Computed values

Ta₄TiNb₄ (Fmmm) by r²SCAN => average distance d_avg from Ti to the 8 nearest atoms 2.857 angstrom